Calculated properties

Formula & Case & Method & Remark & Result \\
\hline
the reaction O2* → 2 O* on Rh(211) precovered with 1.7 (MeCp) per nm² & 1.78 nm² cell & RPBE//rev-vdW-DF2 & the layer has a lower arrangement that the search missed; counts from the reactant's rearranged layer; the top may be too high, as its layer is in a higher form than the reactant's; any barrier to entering the layer is left out & apparent activation energy relative to the gas-phase reactant -1.47 eV \\
SiHCl$_{3}$* → SiHCl$_{2}$* + Cl* on TaSi$_{2}$(10-12), Si-terminated, 7.9 CH$_{3}$O nm⁻² precoverage & 1.53 nm² cell & optB88-vdW//rev-vdW-DF2 & the same calculation in rev-vdW-DF2 missed its lab check on clean surfaces' barriers; the layer has a lower arrangement that the search missed; the surface itself rearranges; counts from the reactant's rearranged layer; the top may be too high, as its layer is in a higher form than the reactant's; the search may have missed a lower arrangement of the layer; may include a further rebuilding of the surface; the barrier may be too low, as DFT didn't follow the whole path & apparent activation energy relative to the gas-phase reactant 0.20 eV \\
the reaction RuF5* → RuF4* + F* on Ru(0001) precovered with 11.8 Si per nm² & 1.02 nm² cell & RPBE//rev-vdW-DF2 & the layer has a lower arrangement that the search missed; an earlier saddle may be higher; a reactant or product has no intact minimum; further bonds break past the saddle & apparent activation energy relative to the gas-phase reactant -3.68 eV \\
Ti–CH$_{3}$CH(CH$_{3}$)O bond scission in surface-bound Ti(CH$_{3}$CH(CH$_{3}$)O)4, yielding Ti(CH$_{3}$CH(CH$_{3}$)O)3* and CH$_{3}$CH(CH$_{3}$)O*, on the Si-terminated (111) facet of C54-phase TiSi$_{2}$ with 7.7 coadsorbed Cl atoms per nm² & 1.82 nm² cell & r2SCAN+rVV10//rev-vdW-DF2 & the same calculation in rev-vdW-DF2 missed its lab check on clean surfaces' barriers; the surface itself rearranges; the layer rearranges into a higher form than its reference, and a lower one may exist; may include a further rebuilding of the surface; any barrier to entering the layer is left out & apparent activation energy relative to the gas-phase reactant 0.06 eV \\
acetylacetonate release AlH$_{2}$(acac)* → AlH$_{2}$* + acac* on iridium (111) & acac: acetylacetonate & r2SCAN+rVV10//rev-vdW-DF2 & the same calculation in rev-vdW-DF2 missed its lab check; the barrier may be far too high, as the path may not begin at the reactant's lowest pose & apparent activation energy relative to the gas-phase reactant -2.07 eV \\
MoOCl$_{4}$(ads) → MoCl$_{4}$(ads) + O(ads) on Mo(321) at a Si precoverage of 5.4 nm⁻² & 1.11 nm² cell & rev-vdW-DF2 & this method missed its lab check on clean surfaces' barriers; the barrier may be too high, as the path starts above the reactants' lowest state; further bonds break past the saddle & apparent activation energy relative to the gas-phase reactant -3.89 eV \\
reaction Sc(Me-amd)Cp2* → Sc(cyclo[CCHCHCHCH])(Me-amd)(Cp)* + H* on Al/Sc-terminated Al3Sc(111) precovered with 2.0 (Cp) per nm² & 2.03 nm² cell, Me-amd: N,N'-dimethylacetamidinate & rev-vdW-DF2 & this method missed its lab check on clean surfaces' barriers; any barrier to entering the layer is left out & apparent activation energy relative to the gas-phase reactant 0.22 eV \\
reaction HF* → F* + H* on Si-terminated PtSi(011) (axes b < a < c) precovered with 5.7 F per nm² & 1.58 nm² cell & r2SCAN+rVV10//rev-vdW-DF2 & the same calculation in rev-vdW-DF2 missed its lab check on clean surfaces' barriers; the surface itself rearranges; counts from the reactant's rearranged layer; the top may be too high, as its layer is in a higher form than the reactant's & apparent activation energy relative to the gas-phase reactant 0.90 eV; transition-state energy relative to that on the clean surface, both referenced to the gas phase 0.94 eV \\
reaction Ru(chd)(CO)3* → Ru(cyclo[CH2CHCHCHCHCH])(CO)3* + H* on Al-terminated RuAl(100) precovered with 22.3 Ru per nm² & 1.61 nm² cell, chd: 1,3-cyclohexadiene & rev-vdW-DF2 & this method missed its lab check on clean surfaces' barriers; the program warned about an electronic state; the layer rearranges into a higher form than its reference, and a lower one may exist; the search may have missed a lower arrangement of the layer; further bonds break past the saddle & apparent activation energy relative to the gas-phase reactant -5.23 eV \\
reaction Al(EtCp)* → Al* + (EtCp)* on Al-terminated NiAl(100) & - & optB88-vdW//rev-vdW-DF2 & the same calculation in rev-vdW-DF2 missed its lab check; the barrier may be far too high, as the path may not begin at the reactant's lowest pose & apparent activation energy relative to the gas-phase reactant -2.16 eV \\
reaction Cu(dmap)2* → Cu(CH3N(CH3)CH2CH(CH2)O)(dmap)* + H* on Al-terminated θ-CuAl2(001) precovered with 1.6 dmap per nm² & 1.83 nm² cell, dmap: 1-dimethylamino-2-propoxide & optB88-vdW//rev-vdW-DF2 & the same calculation in rev-vdW-DF2 missed its lab check on clean surfaces' barriers; the surface itself rearranges; the layer rearranges into a higher form than its reference, and a lower one may exist & apparent activation energy relative to the gas-phase reactant -1.88 eV \\
reaction Ni(CH2CHCH2)(Cp)* → Ni(cyclo[CCHCHCHCH])(CH2CHCH2)* + H* on Ni/Si-terminated NiSi(111) precovered with 4.3 I per nm² & 1.16 nm² cell & rev-vdW-DF2 & this method missed its lab check on clean surfaces' barriers; the barrier may be too high, as the path starts above the reactants' lowest state; the layer rearranges into a higher form than its reference, and a lower one may exist; any barrier to entering the layer is left out & apparent activation energy relative to the gas-phase reactant 0.07 eV \\